Simulation summary

Q: What does G₀W₀@r2SCAN (with r2SCAN's spin-orbit coupling added) give for Sr3As4 [Fdd2]?
A: The theoretical least direct gap by G0W0 with spin-orbit coupling is 1.58 eV and the theoretical excess of the least direct gap over the band gap by G0W0 with spin-orbit coupling is 0.27 eV.

Q: What does G₀W₀@r2SCAN (with r2SCAN's spin-orbit coupling added) give for Zn5In2Te8 [P2]?
A: The theoretical least direct gap by G0W0 with spin-orbit coupling is 1.75 eV and the theoretical excess of the least direct gap over the band gap by G0W0 with spin-orbit coupling is 0.00 eV.

Task: estimate the G₀W₀@r2SCAN (with r2SCAN's spin-orbit coupling added) result for AgZnGaTe3 [Cm].
Answer: theoretical least direct gap by G0W0 with spin-orbit coupling 0.98 eV and theoretical excess of the least direct gap over the band gap by G0W0 with spin-orbit coupling 0.00 eV

Q: What does G₀W₀@r2SCAN (with r2SCAN's spin-orbit coupling added) give for NaLiZnTe2 [P3m1]?
A: The theoretical least direct gap by G0W0 with spin-orbit coupling is 2.18 eV and the theoretical excess of the least direct gap over the band gap by G0W0 with spin-orbit coupling is 0.00 eV.

Task: estimate the G₀W₀@r2SCAN (with r2SCAN's spin-orbit coupling added) result for PbSb2O6-type calcium metaantimonate [P-31m].
Answer: theoretical least direct gap by G0W0 with spin-orbit coupling 5.93 eV and theoretical excess of the least direct gap over the band gap by G0W0 with spin-orbit coupling 0.33 eV

Q: What does G₀W₀@r2SCAN (with r2SCAN's spin-orbit coupling added) give for SrCaSn [Pnma]?
A: The theoretical least direct gap by G0W0 with spin-orbit coupling is 0.78 eV and the theoretical excess of the least direct gap over the band gap by G0W0 with spin-orbit coupling is 0.00 eV.

Task: estimate the G₀W₀@r2SCAN (with r2SCAN's spin-orbit coupling added) result for Ca3Sn2O7 [Cmcm].
Answer: theoretical least direct gap by G0W0 with spin-orbit coupling 4.88 eV and theoretical excess of the least direct gap over the band gap by G0W0 with spin-orbit coupling 0.00 eV

Q: What does G₀W₀@r2SCAN (with r2SCAN's spin-orbit coupling added) give for CaHgSn2As4 [I-4]?
A: The theoretical least direct gap by G0W0 with spin-orbit coupling is 0.31 eV and the theoretical excess of the least direct gap over the band gap by G0W0 with spin-orbit coupling is 0.00 eV.

Task: estimate the G₀W₀@r2SCAN (with r2SCAN's spin-orbit coupling added) result for Zn5Se4S [R3m].
Answer: theoretical least direct gap by G0W0 with spin-orbit coupling 2.69 eV and theoretical excess of the least direct gap over the band gap by G0W0 with spin-orbit coupling 0.00 eV

Q: What does G₀W₀@r2SCAN (with r2SCAN's spin-orbit coupling added) give for SbTeBr [Pnma]?
A: The theoretical least direct gap by G0W0 with spin-orbit coupling is 1.52 eV and the theoretical excess of the least direct gap over the band gap by G0W0 with spin-orbit coupling is 0.06 eV.

Q: What does G₀W₀@r2SCAN (with r2SCAN's spin-orbit coupling added) give for Sn2SeS [P21/m]?
A: The theoretical least direct gap by G0W0 with spin-orbit coupling is 1.63 eV and the theoretical excess of the least direct gap over the band gap by G0W0 with spin-orbit coupling is 0.45 eV.

Q: What does G₀W₀@r2SCAN (with r2SCAN's spin-orbit coupling added) give for ZnGa2S4 (zinc gallium sulfide) [P-42m]?
A: The theoretical least direct gap by G0W0 with spin-orbit coupling is 3.63 eV and the theoretical excess of the least direct gap over the band gap by G0W0 with spin-orbit coupling is 0.00 eV.

Q: What does G₀W₀@r2SCAN (with r2SCAN's spin-orbit coupling added) give for Ba4Nb2O9 [P63/m]?
A: The theoretical least direct gap by G0W0 with spin-orbit coupling is 5.65 eV and the theoretical excess of the least direct gap over the band gap by G0W0 with spin-orbit coupling is 0.00 eV.

Q: What does G₀W₀@r2SCAN (with r2SCAN's spin-orbit coupling added) give for Ge2TeS [P21/m]?
A: The theoretical least direct gap by G0W0 with spin-orbit coupling is 1.20 eV and the theoretical excess of the least direct gap over the band gap by G0W0 with spin-orbit coupling is 0.23 eV.

Q: What does G₀W₀@r2SCAN (with r2SCAN's spin-orbit coupling added) give for BiSb3Se6 [P21/m]?
A: The theoretical least direct gap by G0W0 with spin-orbit coupling is 0.87 eV and the theoretical excess of the least direct gap over the band gap by G0W0 with spin-orbit coupling is 0.21 eV.

Task: estimate the G₀W₀@r2SCAN (with r2SCAN's spin-orbit coupling added) result for CuAu-type InGaAs2.
Answer: theoretical least direct gap by G0W0 with spin-orbit coupling 0.60 eV and theoretical excess of the least direct gap over the band gap by G0W0 with spin-orbit coupling 0.00 eV

Task: estimate the G₀W₀@r2SCAN (with r2SCAN's spin-orbit coupling added) result for BiInS [C2/m].
Answer: theoretical least direct gap by G0W0 with spin-orbit coupling 0.44 eV and theoretical excess of the least direct gap over the band gap by G0W0 with spin-orbit coupling 0.00 eV

Task: estimate the G₀W₀@r2SCAN (with r2SCAN's spin-orbit coupling added) result for Ge2TeSe [R-3m].
Answer: theoretical least direct gap by G0W0 with spin-orbit coupling 0.38 eV and theoretical excess of the least direct gap over the band gap by G0W0 with spin-orbit coupling 0.02 eV

Task: estimate the G₀W₀@r2SCAN (with r2SCAN's spin-orbit coupling added) result for stibnite diantimony trisulfide [Pnma].
Answer: theoretical least direct gap by G0W0 with spin-orbit coupling 1.93 eV and theoretical excess of the least direct gap over the band gap by G0W0 with spin-orbit coupling 0.07 eV